Crystal; Space group; System; Method; Remark; Magnetic moment per 16-atom cell at 0% tensile strain [μB]; Magnetic moment per 16-atom cell at 1% tensile strain [μB]; Magnetic moment per 16-atom cell at 2.5% tensile strain [μB]; Magnetic moment per 16-atom cell at 5% tensile strain [μB]; Magnetic moment per 16-atom cell at 7.5% tensile strain [μB]; Magnetic moment per 16-atom cell at 10% tensile strain [μB]
AlN; P63mc, no. 186; periodically ordered alloy containing 1 Ca_Al per 8 Al lattice sites, wurtzite structure, neutral Al7CaN8 cell of symmetry Cm, in tension along [0001], other stresses relaxed; r²SCAN; the cell distorts with no load, and only one orientation of that was followed; 1; 1; 1; 1; 1; 1